First-principles data

Task: estimate the PBE+D4+U result for a neutral N vacancy (next to 1 Si) in ZnSiN2 (R3m) (28-atom cell) (remark: doubtful).
Answer: net spin moment of the cell 1 μB

Task: estimate the LAK result for the V(Si) (q = 0) defect (4-fold site) in Ge2SiN4 (R3m, #160) (28-atom cell).
Answer: net spin moment of the cell 4 μB and largest spin moment on one atom 0.727 μB

Task: estimate the DFT (r2SCAN) result for the Au(Ba) defect in perovskite barium stannate (25% Au).
Answer: net spin moment of the cell 1 μB and largest spin moment on one atom 0.474 μB

Task: estimate the DFT-PBEsol result for the N(O) defect (next to 2 Al and 2 In) in InAlO3 (indium aluminum oxide) (R32, #155) (1 in 24).
Answer: net spin moment of the cell 0.999 μB and largest spin moment on one atom 0.461 μB